DFT results

formula; case; theory; remark; zero-point contribution to the reaction enthalpy [kJ/mol]
gas-phase reaction Mo(CO)5 + HOSiH2OSiH2OH → MoH(OSiH2OSiH2OH)(CO)5; "second reactant: a molecular model of a pair of neighbouring silanols; surface modeled: silica"; ωB97X-D3(BJ); the path may end in a higher isomer of the product; -5.7